[HSE06] silicon-I, osmium interstitial, total magnetic moment 1 μB for q = +1 and 2 μB for q = 0: (0/1+) CTL above the VBM = 0.35 eV, (0/1+) CTL below the CBM = 0.79 eV; vs measured: Si (Fd-3m): defect level above the valence band = 0.3 eV (for Os, donor, interstitial (uncertain)), defect level above the valence band = 0.3 eV (for Os, donor, probably interstitial)
[DD-RSH-CAM] 4H-silicon carbide, chlorine interstitial (remark: a lower state may be missing; a charge may not be stable; this method missed its lab check): (0/1+) CTL above the VBM = 2.92 eV, (0/1+) CTL below the CBM = 0.42 eV, (1-/0) CTL above the VBM = 3.01 eV, (1-/0) CTL below the CBM = 0.32 eV
[HSE06] monoclinic hafnium oxide, copper interstitial, most stable geometry for each charge state (remark: not checked against measurements): (1+/2+) CTL above the VBM = 2.45 eV, pressure derivative of the (+2/+1) level position above the valence-band maximum = -5 meV/GPa, pressure coefficient of EC − ε(+2/+1) = 6 meV/GPa
[r²SCAN+rVV10 with HSE06 band edges + a hydrogenic model with r²SCAN's band mass] molybdenite (molybdenum disulfide) (P6_3/mmc), aluminum interstitial (remark: a lower state may be missing): (0/1+) CTL above the VBM = 1.39 eV, (0/1+) CTL below the CBM = 0.09 eV
[dielectric-dependent range-separated hybrid r²SCAN] W-site Zr paired with a neighbouring Se vacancy in free-standing ML 2H-WSe2 (remark: such values missed their lab check): (2-/1-) CTL above the VBM = 1.84 eV, (2-/1-) CTL below the CBM = 0.74 eV, absolute (-1/-2) transition level (vacuum level = 0) = -3.93 eV
[r2SCAN] quartz (silica) (P3_221), hydrogen interstitial paired with a native oxygen interstitial, total magnetic moment 1 μB for q = 0 and 0 μB for q = -1, metastable configuration at q = -1 (remark: this method missed its lab check): (1-/0) CTL above the VBM = 2.19 eV, (1-/0) CTL below the CBM = 4.41 eV
[DD-r²SCAN] wurtzite gallium nitride (P6_3mc), rhenium replacing gallium, total magnetic moment 0 μB for q = +4 and 1 μB for q = +3 (remark: an unsure charge correction): (3+/4+) CTL above the VBM = 0.36 eV, (3+/4+) CTL below the CBM = 3.33 eV
[r²SCAN+rVV10 with HSE06 band edges] 2H-tungsten disulfide (P6_3/mmc), copper replacing tungsten (remark: less sure for a partly filled d or f shell; a lower state may be missing; this method missed its lab check): (2-/1-) CTL above the VBM = 1.19 eV, (2-/1-) CTL below the CBM = 0.39 eV